DFT results

Compound & Symmetry & Method & Remark & Total magnetic moment per atom [μ_B/atom] \\
\hline
SnPr$_{2}$Si$_{2}$S$_{8}$ & Cc & DFT (r2SCAN) & 4f moments left out & 0.00 \\